Simulation summary

- Bi on Se's site in free-standing monolayer InSe: HSE06 (remark: not checked against measurements) formation energy when neutral (from solid Bi and solid Se) 2.44 eV
- Zn substitutional at the Ga site of freestanding single-layer GaS: HSE06 (remark: not checked against measurements) formation energy when neutral (from hcp Zn and solid Ga) 1.03 eV
- missing Ge atom in free-standing puckered monolayer GeS: rev-vdW-DF2 (remark: not checked against measurements) formation energy when neutral (from diamond-structure Ge) 1.17 eV, formation energy when neutral (Ge-rich) 1.17 eV, formation energy when neutral (S-rich) 0.71 eV
- Nb-for-Mo substitution in a freestanding 2H-phase MoSe2 monolayer: r2SCAN+rVV10 (remark: not checked against measurements) formation energy when neutral (from bcc Nb and bcc Mo) -0.48 eV
- As substituting for Se in free-standing monolayer 1T-PtSe2: HSE06 (remark: a hybrid suits the metal reservoir poorly; not checked against measurements) formation energy when neutral (from solid As and solid Se) 1.05 eV
- Re_W–V_Se complex in free-standing monolayer 2H-WSe2: HSE06 (remark: a hybrid suits the metal reservoir poorly; not checked against measurements) formation energy when neutral (from hcp Re, bcc W and solid Se) 3.64 eV
- B substituting for Sn in free-standing monolayer 1T-SnS2: HSE06 (remark: a lower bound, as the guest's own compounds aren't counted; not checked against measurements) formation energy when neutral (Sn-rich, with B from α-B) 2.25 eV, formation energy when neutral (S-rich, with B from α-B) 0.90 eV
- Nb on W's site beside N on S's site in free-standing monolayer 2H-WS2: r2SCAN+rVV10 (remark: not checked against measurements) formation energy when neutral (from bcc Nb, N2 gas, bcc W and α-S) 0.69 eV
- Si interstitial within a freestanding 2H-MoTe2 monolayer: r2SCAN+rVV10 (remark: not checked against measurements) formation energy when neutral (from diamond-structure Si) 1.13 eV
- vacancy of B beside an adatom of H in free-standing monolayer h-BN: HSE06 (remark: not checked against measurements) formation energy when neutral (from H2 gas and α-B) 7.63 eV
- substitutional vanadium at the Mo site with an adjacent H adatom in free-standing monolayer 2H-MoS2: r2SCAN+rVV10 (remark: not checked against measurements) formation energy when neutral (from bcc V, H2 gas and bcc Mo) 0.27 eV
- Nb substituting for Hf in free-standing monolayer 1T-HfSe2: r2SCAN+rVV10 (remark: not checked against measurements) formation energy when neutral (from bcc Nb and hcp Hf) 2.26 eV